formula & space group & system & theory & remark & energy of formation [eV] \\
\hline
titanium tin platinum sulfide (TiSn₂PtS₈) & No. 10 & neutral sulfur monovacancy (V_S) (next to 1 Pt and 2 Sn), 24-atom cell, from the pure elements & SevenNet-0 (machine-learned potential) & doubtful: it includes the strain energy of another functional's geometry & 0.55 \\
scandium manganese iron boride (ScMnFeB₂) & No. 119 & neutral nitrogen in an interstitial position (Nᵢ), 25-atom cell, from the pure elements & HSE06 hybrid DFT & doubtful: it includes the strain energy of another functional's geometry & 0.48 \\
Pd-Cu-Sn compound PdCuSn₂ & No. 164 & neutral antisite copper on the palladium sublattice (Cu_Pd), 36-atom cell, from the pure elements & DFT (PBEsol) & - & 1.02 \\
Nb-W-Rh compound Nb₁₄WRh & No. 65 & neutral carbon in an interstitial position (Cᵢ), 32-atom cell, from the pure elements & r2SCAN meta-GGA & - & -0.69 \\
ZnBaOS & No. 29 & neutral sulfur self-interstitial (Sᵢ), 32-atom cell, from the pure elements & r2SCAN meta-GGA & - & 0.63 \\
Hf-Zr-Ga compound HfZrGa₂ & No. 5 & neutral gallium monovacancy (V_Ga) (next to 2 Ga, 2 Hf and 5 Zr), 32-atom cell, from the pure elements & HSE06 hybrid DFT & doubtful: it includes the strain energy of another functional's geometry & 3.20 \\
Hg₂Cd₂STe₃ & No. 25 & neutral hydrogen in an interstitial position (Hᵢ), 32-atom cell, from the pure elements & r2SCAN meta-GGA & - & 0.95 \\
Cd2Hg2SSe3 & R3m & neutral Se vacancy (next to 1 Cd and 3 Hg), 32-atom cell, from the pure elements & revTPSS & doubtful: it includes the strain energy of another functional's geometry & 1.91 \\
beryllium zinc sulfide (BeZnS₂) & No. 33 & neutral copper in an interstitial position (Cuᵢ), 32-atom cell, from the pure elements & HSE06 hybrid DFT & doubtful: it includes the strain energy of another functional's geometry & 3.79 \\
Ca₂MgSbBi & No. 36 & neutral magnesium monovacancy (V_Mg), 30-atom cell, from the pure elements & DFT (PBEsol) & - & 1.86 \\
Mo-Rh compound Mo₃Rh₅ & No. 38 & neutral antisite rhodium on the molybdenum sublattice (Rh_Mo) (site 3 of 3), 32-atom cell, Rh-rich & r2SCAN+rVV10 & - & -0.40 \\
InCu₆O₈Cl & No. 225 & neutral indium self-interstitial (Inᵢ), 32-atom cell, from the pure elements & DFT (PBEsol) & - & 0.02 \\